Calculated properties

[DFT (r2SCAN)] BeAg2F4 (space group I-42m): average electron effective mass = 0.58 mₑ
[hybrid DFT (HSE06)] orthorhombic YAuOS (space group Cmme), ε_biax = +2% in the (001) plane: volume = 18.0 Å³ per atom
[DFT-PBEsol] tetragonal Rb₂SnClBr₅ (space group I4mm) (remark: doubtful): harmonic mean of the directional hole effective masses = 1.040 mₑ
[DFT (LDA)] MoInO4 (space group Cmmm): magnetic moment per atom = 0.16 μ_B/atom
[EAM (force field)] Ni3Cu7 (space group C2/m): volume = 11.7 Å³ per atom
[DFT (r2SCAN)] tetragonal Nb-W-Mo compound NbW₄Mo₅ (space group P4/mmm): a-axis length = 3.173 Å, length of lattice vector c = 15.88 Å, volumetric mass density = 13.59 g/cm³, average distance from each atom to its closest neighbor = 2.740 Å
[M08-HX] monoclinic SbS₂ (space group C2/m): calculated smallest valence-to-conduction band gap at the same k-point = 4.056 eV
[WC] RhSn2 (space group Fm-3m): calculated E_gap = 0.00 eV; vs expt.: RhSn2 (C16, I4/mcm): band gap 0 eV (a metal, no gap)
[DFT (r2SCAN)] orthorhombic Pt₄Al₅Ge (platinum aluminum germanide) (space group Cmmm), at the lattice parameters of Ru₄Al₅Ge: N(E) within ~0.2 eV of E_F = 0.243 states/eV per atom
[DFT (r2SCAN)] C4H4N8O2 (space group P21/c), -2.4% uniaxial strain along [001]: harmonic mean of the directional hole effective masses = 3.214 mₑ
[PET-OMat-S (machine-learned potential)] Sc3Fe2Cu6Ni (space group R-3m): volume = 14.2 Å³ per atom
[DFT (r2SCAN)] TaNb2W3Al2 (space group C2): enthalpy of formation = -0.15 eV/atom
[DFT (r2SCAN)] orthorhombic BaCo₃O₄ (barium cobalt oxide) (space group Cmmm): magnetic moment per atom = 0.57 μ_B/atom
[HSEsol] rhombohedral BaPb₂Nb₂O₈ (barium lead niobium oxide) (space group R3m): calculated smallest valence-to-conduction band gap at the same k-point = 5.017 eV
[AM05] tetragonal LiBaTeF (space group P4/nmm) (remark: doubtful: it includes the strain energy of another functional's geometry): enthalpy of formation = -2.30 eV/atom
[hybrid DFT (HSE06)] monoclinic La₇YO₁₂ (lanthanum yttrium oxide) (space group Pm), ε_biax = +0.8% in the (001) plane: volume = 15.6 Å³ per atom
[PET-OMAD-S (machine-learned potential)] cubic palladium monotelluride (space group Fm3̄m): incompressibility = 109 GPa
[DFT-PBEsol] hexagonal Ca-La-Gd-Cu compound CaLaGdCu₆ (space group P6̄m2): a-axis length = 7.309 Å, length of lattice vector c = 3.656 Å, volumetric mass density = 7.044 g/cm³, average distance from each atom to its closest neighbor = 2.619 Å
[PET-OMat-S (machine-learned potential)] ZrRh4Au4 (space group I4/mmm): elastic modulus C44 = 100.3 GPa, Poisson's ratio (Voigt–Reuss–Hill average) = 0.331, speed of sound (longitudinal, polycrystalline) = 4.348 km s⁻¹, polycrystalline transverse sound velocity = 2.187 km s⁻¹, elastic-constant Debye temperature T_D = 287.8 K
[r2SCAN+SOC] Pd6AuPt (space group P4/mmm): N(E) within ~0.2 eV of E_F = 1.610 states/eV per atom
[DFT-PBEsol] orthorhombic Pd-Ni compound Pd₅Ni₄ (space group Immm): N(E) within ~0.2 eV of E_F = 1.607 states/eV per atom, degree of spin polarisation around E_F = -74.78 %, largest local magnetic moment (spin contribution) = 0.799 Bohr magnetons
[DFT-PBEsol] tetragonal Co-Cu compound Co₄Cu₃ (space group I4/mmm): volume = 10.8 Å³ per atom
[DFT (r2SCAN)] orthorhombic ordered Sn₀.₂₅Ge₀.₇₅Se₀.₇₅Te₀.₂₅ (space group Amm2), biaxially strained by +2% in the (100) plane, cell otherwise fixed: strong-absorption onset (α = 10 μm⁻¹) = 1.058 eV, R at 589 nm = 63.24 %, RI at 589 nm = 4.683, 589 nm extinction coefficient = 4.320, RI at 193 nm = 1.010, 193 nm extinction coefficient = 1.983
[r2SCAN+D3(BJ)] monoclinic ruthenium tetroxide (space group C2/c), biaxially strained by +2% in the (001) plane, cell otherwise fixed: average distance from each atom to its closest neighbor = 1.689 Å, min. O–1NN distance = 1.688 Å, distance from oxygen to the furthest atom in its first coordination sphere = 1.689 Å
[DFT (LDA)] cubic xenon (space group Fm3̄m), initial space group R3̄m (remark: doubtful: it includes the strain energy of another functional's geometry): total energy with respect to the face-centered cubic phase = 0.08 meV atom⁻¹
[SevenNet-0 (machine-learned potential)] orthorhombic Zr-Co-Ni-Cu compound ZrCoNiCu (space group Pmmm) (remark: without LO-TO splitting): highest phonon wavenumber at q = 0 (without LO–TO splitting) = 200 cm^-1
[DFT (r2SCAN)] monoclinic Cd₂SnSe₃S (space group Cm): harmonic mean of the directional hole effective masses = 0.455 mₑ
[hybrid DFT (HSE06)] tetragonal Mn-Ni compound Mn₄Ni₅ (space group I4/mmm) (remark: not the ground state): calculated E_gap = 0.00 eV
[DFT (r2SCAN)] monoclinic InSeF (space group C2/m) (remark: doubtful: it includes the strain energy of another functional's geometry): enthalpy of formation = -1.59 eV/atom
[hybrid DFT (HSE06)] orthorhombic Ag₂HgGeS₄ (space group Pmn2₁), at the lattice parameters of Ag₂HgGeSe₄: calculated smallest valence-to-conduction band gap at the same k-point = 1.183 eV, median photon energy of the optical transitions = 5.373 eV
[HSE12] Lu6WO12 (space group R-3): calculated E_gap = 4.90 eV
[DFT (r2SCAN)] orthorhombic ZrSnSi₆C₄Ge₄ (space group Amm2): enthalpy of formation = 0.21 eV/atom